Computed values

formula; system; theory; result
gaseous HfCl2(OH); name: dichloro(hydroxo)hafnium; ωB97M-V//ωB97X-D3(BJ); "Hf 5d contribution to the orbital from which the electron is removed in vertical ionisation 59 %; Hf 6s contribution to the orbital from which the electron is removed in vertical ionisation 34 %; hole-orbital weight outside the occupied free-atom shells (vertical ionization) 7 %; rms radius of the orbital vacated by ionization without geometry relaxation 1.6 angstrom"
gaseous HfCpCl2; name: dichloro(cyclopentadienyl)hafnium; ωB97M-V//ωB97X-D3(BJ); "Hf 5d contribution to the orbital from which the electron is removed in vertical ionisation 67 %; Hf 6s contribution to the orbital from which the electron is removed in vertical ionisation 22 %; C 2p contribution to the orbital from which the electron is removed in vertical ionisation 5 %; hole-orbital weight outside the occupied free-atom shells (vertical ionization) 6 %; rms radius of the orbital vacated by ionization without geometry relaxation 1.6 angstrom"
gaseous Hf(OMe)3; name: trimethoxohafnium; ωB97M-V//ωB97X-D3(BJ); "Hf 5d contribution to the orbital from which the electron is removed in vertical ionisation 53 %; Hf 6s contribution to the orbital from which the electron is removed in vertical ionisation 42 %; hole-orbital weight outside the occupied free-atom shells (vertical ionization) 5 %; rms radius of the orbital vacated by ionization without geometry relaxation 1.7 angstrom"